According to r2SCAN+U, TlCrPuO6 (P-31c, No. 163) has a magnetization of 0.51 T.
According to r2SCAN, La4Ni3RuSi4 (P-4m2, No. 115) has a magnetization of 0.023 T and a spin polarization ratio at the Fermi level of 19 %.
According to r2SCAN, Li3CeY2Se6 (C2/m, No. 12) has a magnetization of 0.041 T.
According to r2SCAN, Fe2NiPt3 (P4/mmm, No. 123) has a magnetization of 1.19 T and a spin polarization ratio at the Fermi level of -68 %.
At the r2SCAN+rVV10 level, Cs2HgUCl6 (P21/m) shows a magnetization of 0.065 T.
At the r2SCAN+U level, KSrCrO4 (Pnma, No. 62) shows a magnetization of 0.11 T.
At the r2SCAN+U+rVV10 level, SrFe3Cl12 (R3c, No. 161) shows a magnetization of 0.32 T and a spin polarization ratio at the Fermi level of 100 %.
According to r2SCAN+U, CaAg3Ni4O12 (Im-3, No. 204) has a magnetization of 0.18 T and a spin polarization ratio at the Fermi level of 100 %.
At the r2SCAN level, ScTa4Mn5 (P4/mmm, No. 123) shows a magnetization of 0.38 T and a spin polarization ratio at the Fermi level of -29 %.
At the r2SCAN+U level, KUNb6Cl18 (R3, No. 146) shows a magnetization of 0.053 T.
According to r2SCAN+U+rVV10, KLi2VCl6 (R-3, No. 148) has a magnetization of 0.096 T.
According to r2SCAN+rVV10, Na2LiPuBr6 (R3, No. 146) has a magnetization of 0.20 T.